First-principles data

Task: estimate the r2SCAN+rVV10 result for the etch step (*NH)2(*O)Si(OH) + HF(g) + NH3(g) → (*NH)2(*O)SiF + H2O(g) + NH3(g) (HF replacing OH, with NH3 as the proton's relay) on a-Si₂N₂O (1.7 NH₂ nm⁻², 3.4 OH nm⁻², 3.4 NH nm⁻²) (central Si with r(Si–O) = 1.62, 1.66 Å and r(Si–N) = 1.70, 1.73 Å before reaction, scissile bond 1.62 Å, A_cell = 1.18 nm²) (remark: a proton is already shared or passed in the adsorbed state; one patch of a glass that a learned potential made; one site of one small amorphous model; the surface is metastable, as it has a lower form).
Answer: ZPE contribution to E_coads of both molecules before reaction 0.22 eV